Calculated properties

Compound & System & Theory & Remark & Highest filled level relative to the vacuum (on the atom's side) [eV] & Lowest empty level relative to the vacuum (on the atom's side) [eV] \\
\hline
one Nb atom on free-standing monolayer 1T-HfS2 with two S vacancies, one in each face and as close as they can be & where it lands, in a periodic sheet of 46 atoms & HSE06+rVV10 on r2SCAN+rVV10 geometries & the spin state depends on the k-mesh & -4.81 & -4.49 \\
one Pt atom on free-standing pristine monolayer 1H-WSe2, at 4% biaxial tension & where it lands, in a periodic sheet of 81 atoms & r2SCAN+rVV10 & - & -5.24 & -4.21 \\
single V atom on freestanding 1H-phase WSe2 monolayer with both Se atoms removed from each of two neighbouring columns & where it lands, in a periodic sheet of 77 atoms & r2SCAN+rVV10 & - & -4.88 & -4.32 \\
Sr adatom on free-standing O-doped 1H-MoSe2 monolayer (one upper-face Se replaced by O) & where it lands from above, in a periodic sheet of 81 atoms & HSE06+rVV10 on r2SCAN+rVV10 geometries & - & -3.62 & -3.16 \\
Y adatom on free-standing O-doped 1H-WS2 monolayer (one upper-face S replaced by O) & where it lands from above, in a periodic sheet of 81 atoms & HSE06+rVV10 on r2SCAN+rVV10 geometries & - & -3.87 & -3.35 \\
one Re adatom on free-standing monolayer 1H-MoS2 carrying a columnar O double substitution of S & where it lands, in a periodic sheet of 81 atoms & r2SCAN+rVV10 & - & -5.15 & -4.51 \\
one Ta atom on free-standing intact monolayer h-BN under 2% biaxial tension & where it lands, in a periodic sheet of 72 atoms & r2SCAN+rVV10 & - & -4.02 & -2.60 \\
single Ga atom adsorbed on a free-standing 1H-MoS2 monolayer containing one substitutional Re at one Mo site & where it lands, in a periodic sheet of 81 atoms & HSE06+rVV10 on r2SCAN+rVV10 geometries & - & -4.78 & -3.99 \\